| compound | symmetry | method | excess of the least direct gap over the band gap by HSE06 with spin-orbit coupling [eV] | narrowing of HSE06's band gap by spin-orbit coupling [eV] |
|---|---|---|---|---|
| CsK3F4 | I4132 | HSE06 with spin-orbit coupling | 0.00 | 0.03 |
| CdSnS2 | R-3m | HSE06 with spin-orbit coupling | 0.37 | 0.02 |
| CsAu3Te2 | P-3m1 | HSE06 with spin-orbit coupling | 0.21 | 0.24 |
| Cs2NiAs2 | Cmcm | HSE06 with spin-orbit coupling | 0.25 | 0.00 |
| tetragonal BaZn2As2 | - | HSE06 with spin-orbit coupling | 0.48 | 0.06 |
| PbAl2Te4 | I-4 | HSE06 with spin-orbit coupling | 0.09 | 0.61 |
| LuCuS2 | P3m1 | HSE06 with spin-orbit coupling | 0.71 | 0.02 |
| RbCuAu2Te2 | Cmme | HSE06 with spin-orbit coupling | 0.49 | 0.14 |
| α-PdCl2 | Pnnm | HSE06 with spin-orbit coupling | 0.47 | -0.01 |
| CsAlTeS | Cc | HSE06 with spin-orbit coupling | 0.17 | 0.08 |
| Tl3PS4 | I-43m | HSE06 with spin-orbit coupling | 0.00 | 0.64 |
| Tl3InCl6 | R-3 | HSE06 with spin-orbit coupling | 0.22 | 0.10 |
| TlCu2InSe4 | I-42m | HSE06 with spin-orbit coupling | 0.00 | 0.08 |
| RbAuO2 | Cmcm | HSE06 with spin-orbit coupling | 0.49 | -0.04 |
| ZnAlSbTe | R3m | HSE06 with spin-orbit coupling | 0.00 | 0.24 |
| NbS4 | Ibam | HSE06 with spin-orbit coupling | 0.00 | 0.00 |
| MgPo | P63mc | HSE06 with spin-orbit coupling | 0.00 | 0.80 |
| Cs2ThCl6 | Fm-3m | HSE06 with spin-orbit coupling | 0.00 | 0.09 |
| NaAuO2 | C2/m | HSE06 with spin-orbit coupling | 0.41 | -0.06 |
| LiScCuGa | F-43m | HSE06 with spin-orbit coupling | 0.70 | 0.00 |
| NaTaN2 | R-3m | HSE06 with spin-orbit coupling | 0.62 | 0.07 |
| Cs3Au3As2 | R-3m | HSE06 with spin-orbit coupling | 0.07 | 0.10 |
| ZnB2S4 | I-4 | HSE06 with spin-orbit coupling | 0.00 | 0.01 |
| LiBaSb | P-6m2 | HSE06 with spin-orbit coupling | 0.11 | 0.13 |